Crystal & System & Theory & Remark & Initial-state ΔBE(O 1s) vs. the O mean in the defect-free film [eV] & Initial-state O 1s core-level binding energy shift relative to the same atom in the defect-free structure [eV] \\
\hline
amorphous InGaZnO4 of low density (5.24 g/cm³) & O atom (bonded to 1 In, 1 Ga and 1 Zn; 3.19 Å from the defect) at an O vacancy (charge 0; the missing O was bonded to 1 Ga and 2 Zn; nearest metals Ga at 1.6 Å, Zn at 1.7 Å, Zn at 2.1 Å, Zn at 2.9 Å and Ga at 3.0 Å) & r2SCAN & not checked against measurements; a learned potential made the glass; includes a lasting rearrangement of the glass; with the core hole its sign may differ & -0.30 & -0.32 \\
amorphous In-Ga-Zn-O (In:Ga:Zn = 3:1:2) & O atom (bonded to 2 In and 1 Zn; 3.11 Å from the defect) at interstitial H (charge +1; as a hydroxyl; nearest metals Zn at 2.4 Å, In at 2.5 Å, In at 2.7 Å, Ga at 3.0 Å and In at 3.0 Å) & r2SCAN & not checked against measurements; a learned potential made the glass; without the cell's charged background, about 0.2 eV higher per unit of positive charge; with the core hole its sign may differ & -0.58 & 0.14 \\
amorphous In-Ga-Zn-O (In:Ga:Zn = 2:1:1) & O atom (bonded to 3 In and 1 Ga; 2.61 Å from the defect) at interstitial H (charge -1; as H on metal; nearest metals In at 1.8 Å, In at 1.9 Å, Ga at 2.8 Å, In at 3.4 Å and Ga at 3.5 Å) & r2SCAN & not checked against measurements; a learned potential made the glass; usually not the lowest form at this charge; without the cell's charged background, about 0.2 eV higher per unit of positive charge; with the core hole its sign may differ & 0.42 & -0.01 \\
amorphous In-Ga-Zn-O (In:Ga:Zn = 1:3:2) & O atom (bonded to 1 Ga and 2 Zn; 3.27 Å from the defect) at an O vacancy holding one H (charge -1; as H on metal; the missing O was bonded to 1 In, 1 Ga and 1 Zn; nearest metals Zn at 1.5 Å, Ga at 1.6 Å, In at 2.4 Å, Ga at 3.1 Å and Zn at 3.3 Å) & r2SCAN & not checked against measurements; a learned potential made the glass; the structure isn't a minimum in HSE06; metals trap two of the electrons, and in HSE06 such forms are almost never as stable as charge +1; without the cell's charged background, about 0.2 eV higher per unit of positive charge; with the core hole its sign may differ & -0.21 & -0.02 \\
amorphous In-Ga-O with In:Ga = 2:1 & O atom (bonded to 3 In; 3.74 Å from the defect) at interstitial H (charge -1; as a hydroxyl; nearest metals Ga at 2.3 Å, In at 2.6 Å, Ga at 2.7 Å, In at 3.0 Å and Ga at 3.5 Å) & r2SCAN & not checked against measurements; a learned potential made the glass; it may ionize in a larger cell; metals trap two of the electrons, and in HSE06 such forms are almost never as stable as charge +1; includes a lasting rearrangement of the glass; without the cell's charged background, about 0.2 eV higher per unit of positive charge; with the core hole its sign may differ & -0.57 & -0.53 \\
amorphous In-Ga-Zn-O (In:Ga:Zn = 5:1:3) & O atom (bonded to 1 In and 3 Zn; 3.72 Å from the defect) at an O vacancy (charge +2; the missing O was bonded to 2 In, 1 Ga and 1 Zn; nearest metals In at 2.3 Å, In at 2.3 Å, Zn at 2.5 Å, Ga at 2.9 Å and In at 3.3 Å) & r2SCAN & not checked against measurements; a learned potential made the glass; the structure isn't a minimum in HSE06; includes a lasting rearrangement of the glass; without the cell's charged background, about 0.2 eV higher per unit of positive charge; with the core hole its sign may differ & 0.04 & -0.06 \\
amorphous In-Zn oxide (In:Zn = 1:3) & O atom (bonded to 1 In and 3 Zn; 3.15 Å from the defect) at an O vacancy holding two H (charge 0; as two H on metals; the missing O was bonded to 1 In and 3 Zn; nearest metals Zn at 2.1 Å, Zn at 2.1 Å, Zn at 2.3 Å, In at 2.3 Å and Zn at 3.2 Å) & r2SCAN & not checked against measurements; a learned potential made the glass; with the core hole its sign may differ & 0.07 & 0.03 \\